Calculated properties

Q: What does r²SCAN give for C on Si's site next to interstitial Cl in diamond cubic Si (space group Fd-3m) (charge -1, Cs but nearly C3v symmetry, local vibrational mode: the highest of 3)?
A: The share of the mode's kinetic energy (on the defect's C) is 0.80, the share of the mode's kinetic energy (on a Si 1.90 Å from the defect's C, the higher in share of 2 such) is 0.11, the share of the mode's kinetic energy (on a Si 1.90 Å from the defect's C, the lower in share of 2 such) is 0.09 and the angle of the motion from a ⟨110⟩ direction (for the defect's C) is 5 degrees.